DFT results

Task: estimate the HSE06 on r2SCAN geometries result for an O atom (of a hydroxyl; neighbours Zn at 2.08 Å (which has 5 O), In at 2.27 Å (6 O), In at 2.32 Å (6 O); H at 0.971 Å; 0.97 Å from the defect) at interstitial H (charge +1; as a hydroxyl; nearest metals Zn at 2.4 Å, In at 2.5 Å, In at 2.8 Å, Ga at 2.9 Å and Zn at 2.9 Å) in amorphous oxide with a metal composition of In:Ga:Zn = 1:3:2 (remark: such values missed their lab check; a learned potential made the glass).
Answer: ¹⁷O quadrupolar coupling constant C_Q -5.84 MHz and asymmetry parameter of the nuclear quadrupole interaction 0.31

Task: estimate the r²SCAN result for an O atom (bonded to 1 In and 2 Ga; to 1 In and 3 Ga without the defect; 3.28 Å from the defect) at interstitial H (charge -1; as a hydroxyl; nearest metals In at 2.5 Å, In at 2.7 Å, Ga at 2.9 Å, In at 3.0 Å and Ga at 3.0 Å) in InGaZnO4 in a low-density amorphous state at 5.53 g/cm³ (remark: such values missed their lab check; a learned potential made the glass; it may ionize in a larger cell; metals trap two of the electrons, and in HSE06 such forms are almost never as stable as charge +1).
Answer: ¹⁷O quadrupolar coupling constant C_Q 4.12 MHz and asymmetry parameter of the nuclear quadrupole interaction 0.84

Task: estimate the r²SCAN result for an O atom (bonded to 1 In and 2 Ga; 3.60 Å from the defect) at an O vacancy (charge +2; the missing O was bonded to 3 In and 1 Ga; nearest metals Ga at 2.1 Å, In at 2.5 Å, In at 2.5 Å, In at 2.7 Å and In at 3.3 Å) in amorphous oxide with a metal composition of In:Ga:Zn = 3:1:1 (remark: such values missed their lab check; a learned potential made the glass).
Answer: ¹⁷O quadrupolar coupling constant C_Q 4.89 MHz and asymmetry parameter of the nuclear quadrupole interaction 0.62

Task: estimate the HSE06 on r2SCAN geometries result for an O atom (bonded to 1 In and 3 Zn; 2.59 Å from the defect) at interstitial H (charge +1; as a hydroxyl; nearest metals Zn at 2.5 Å, Zn at 2.6 Å, In at 2.6 Å, In at 2.6 Å and Zn at 2.8 Å) in amorphous ternary oxide containing indium and zinc in a mole ratio of 1 to 2 (remark: such values missed their lab check; a learned potential made the glass).
Answer: ¹⁷O quadrupolar coupling constant C_Q 2.20 MHz

Task: estimate the LAK on r2SCAN geometries result for an O atom (bonded to 4 In; 3.90 Å from the defect) at interstitial H (charge -1; as a hydroxyl; nearest metals In at 2.5 Å, Zn at 2.6 Å, In at 2.7 Å, In at 2.7 Å and In at 3.0 Å) in amorphous In-Ga-Zn oxide (In:Ga:Zn = 4:1:1) (remark: such values missed their lab check; a learned potential made the glass; it may ionize in a larger cell; metals trap two of the electrons, and in HSE06 such forms are almost never as stable as charge +1).
Answer: ¹⁷O quadrupolar coupling constant C_Q -1.78 MHz

Q: What does r2SCAN with semicore states give for an O atom (bonded to 1 In and 2 Ga at 1.86 to 2.20 Å) in amorphous oxide with a metal composition of In:Ga:Zn = 2:2:1 (quenched, defect-free, sample ID 2) (remark: such values missed their lab check; a learned potential made the glass; the sign means little, as η is near 1)?
A: The ¹⁷O quadrupolar coupling constant C_Q is -2.39 MHz.

Task: estimate the HSE06 on r2SCAN geometries result for an O atom (bonded to 3 In and 1 Zn; 3.58 Å from the defect) at interstitial H (charge -1; as H on metal; nearest metals Zn at 1.7 Å, In at 1.9 Å, In at 2.8 Å, Zn at 3.0 Å and Zn at 3.2 Å) in amorphous In-Ga-Zn oxide (In:Ga:Zn = 3:1:2) (remark: such values missed their lab check; a learned potential made the glass; usually not the lowest form at this charge; includes a lasting rearrangement of the glass).
Answer: ¹⁷O quadrupolar coupling constant C_Q 1.49 MHz

Task: estimate the LAK on r2SCAN geometries result for an O atom (bonded to 2 In and 1 Ga; 2.83 Å from the defect) at an O vacancy (charge +2; the missing O was bonded to 3 In and 1 Ga; nearest metals Ga at 2.1 Å, In at 2.4 Å, In at 2.6 Å, Ga at 3.2 Å and In at 3.3 Å) in amorphous In-Ga oxide (In:Ga = 2:1) (remark: such values missed their lab check; a learned potential made the glass).
Answer: ¹⁷O quadrupolar coupling constant C_Q 4.01 MHz

Task: estimate the LAK on r2SCAN geometries result for an O atom (bonded to 2 Ga and 2 Zn; to 2 Ga and 1 Zn without the defect; 2.92 Å from the defect) at an O vacancy (charge 0; the missing O was bonded to 2 In and 2 Zn; nearest metals Zn at 1.7 Å, In at 2.2 Å, In at 2.6 Å, Zn at 3.0 Å and Ga at 3.1 Å) in amorphous oxide with a metal composition of In:Ga:Zn = 1:1:2 (remark: such values missed their lab check; a learned potential made the glass).
Answer: ¹⁷O quadrupolar coupling constant C_Q 2.98 MHz

Task: estimate the HSE06 on r2SCAN geometries result for an O atom (bonded to 3 Ga; 2.45 Å from the defect) at an O vacancy (charge 0; the missing O was bonded to 2 In and 2 Ga; nearest metals In at 2.0 Å, In at 2.0 Å, Ga at 2.1 Å, Ga at 2.5 Å and Ga at 3.1 Å) in amorphous In-Ga oxide (In:Ga = 1:5) (remark: such values missed their lab check; a learned potential made the glass).
Answer: ¹⁷O quadrupolar coupling constant C_Q 6.64 MHz

Q: What does HSE06 on r2SCAN geometries give for an O atom (neighbours Zn at 1.92 Å (which has 5 O), In at 2.04 Å (6 O), In at 2.09 Å (6 O); 3.72 Å from the defect) at interstitial H (charge -1; as H on metal; nearest metals Zn at 1.7 Å, Zn at 1.8 Å, In at 2.6 Å, In at 2.9 Å and Ga at 3.0 Å) in amorphous oxide with a metal composition of In:Ga:Zn = 5:1:6 (remark: such values missed their lab check; a learned potential made the glass; usually not the lowest form at this charge)?
A: The ¹⁷O quadrupolar coupling constant C_Q is 4.52 MHz and the asymmetry parameter of the nuclear quadrupole interaction is 0.48.

Task: estimate the r2SCAN with semicore states result for an O atom (bonded to 2 In and 2 Zn at 1.94 to 2.21 Å) in amorphous In-Ga-Zn oxide (In:Ga:Zn = 1:3:6) (defect-free, quenched sample 1) (remark: such values missed their lab check; a learned potential made the glass; the sign means little, as η is near 1).
Answer: ¹⁷O quadrupolar coupling constant C_Q -1.50 MHz